Calculated properties

| compound | symmetry | system | functional | result |
|---|---|---|---|---|
| AgSi4As3 | P-43m, No. 215 | - | r2SCAN | shear modulus G 25.3 GPa; Young's modulus 67.3 GPa |
| CsRbHfO3 | C2/c, No. 15 | temperature: 300 | Boltzmann equation in PET-MAD, on a structure that the potential relaxed and DFT didn't | relative weight of the Wigner coherence term in κ_lat at room temperature (BTE with an ML interatomic potential) 25.00 %; MLIP-BTE ratio of four-phonon to total scattering for heat-conducting modes at room temperature 13.0 %; phonon MFP at 50% of cumulative κL at room temperature from the Boltzmann transport equation with an MLIP 3.0 nm; κL along a at room temperature (MLIP, BTE) 0.77 W m⁻¹ K⁻¹; κL along b at room temperature (BTE, MLIP) 0.87 W m⁻¹ K⁻¹; κL along c at room temperature (MLIP-BTE) 1.84 W m⁻¹ K⁻¹ |
| Ta2CN | P-6m2 | - | r2SCAN | magnetic moment per atom 0.00 μB/atom |
| HgIn4S6 | C2/m, No. 12 | - | r²SCAN+rVV10 | compression modulus 63 GPa |
| TiSn3O8 | C2/m, No. 12 | temperature: 300 | Boltzmann equation in PET-MAD, on a structure that the potential relaxed and DFT didn't | directionally averaged lattice contribution to the thermal conductivity at room temperature (MLFF + BTE) 20.36 W m⁻¹ K⁻¹; κL along the highest-κL direction (BTE, MLIP, 300 K) 24.54 W m⁻¹ K⁻¹; phonon thermal conductivity κph in the direction where it is lowest, from the Boltzmann equation with an ML potential at room temperature 16.03 W m⁻¹ K⁻¹; ratio of maximum to minimum directional lattice thermal conductivity at room temperature from the Boltzmann transport equation with a machine learning interatomic potential 1.53; Tr(κL)/3 of the isotope-pure crystal at room temperature from the phonon Boltzmann equation with an ML interatomic potential 20.91 W m⁻¹ K⁻¹; mean relative phonon linewidth at room temperature (BTE, machine-learning potential) 1.30 % |
| TlPb2LaSnSe4S | P63mc | - | r2SCAN | volume per atom 30.0 Å^3/atom |
| KBaHfTaO6 | F-43m, No. 216 | - | r2SCAN | compression modulus 186 GPa |
| Sr2NiZn2As3 | P6_3/mmc, No. 194 | - | r²SCAN, with independent particles | imaginary part of the film's refractive index at 365 nm 1.60; film RI at 365 nm 3.24 |